Simulation summary

Compound	Symmetry	Functional	Result
MgGa6Al2	C2/c	DFT (r2SCAN)	zz component of the Mg electric-field-gradient tensor in its principal axis system -0.50 ×10²¹ V/m²; (V$_{xx}$ − V$_{yy}$)/V$_{zz}$ at the Mg site 0.74; size of the Mg NMR quadrupolar coupling C$_{Q}$ 2.42 MHz; Mg NQR frequency ν$_{NQR}$ (highest line) 0.667 MHz; zz component of the Al electric-field-gradient tensor in its principal axis system -2.21 ×10²¹ V/m²; (V$_{xx}$ − V$_{yy}$)/V$_{zz}$ at the Al site 0.43
C$_{15}$H$_{18}$O$_{3}$	C2	r²SCAN+rVV10	H–O nearest-neighbor distance 0.97 Å; C–H nearest-neighbor distance 1.08 Å; C–O nearest-neighbor distance 1.21 Å; C–C nearest-neighbor distance 1.33 Å
Ra$_{2}$PuSnO$_{6}$	Fm$\bar{3}$m	r²SCAN shifted to the HSE06 gap	absorption threshold for vertical transitions at α = 10 μm⁻¹ 6.23 eV; α$_{direct}$ at λ = 589 nm 0.00 per μm; ideal PCE at 0.5 μm absorber thickness (direct transitions only) 0.7 %
Tb$_{12}$Re$_{5}$C$_{15}$	P$\bar{6}$2m	DFT (r2SCAN)	real part of the dielectric function at 633 nm 10; imaginary part of the dielectric constant at a wavelength of 633 nm 14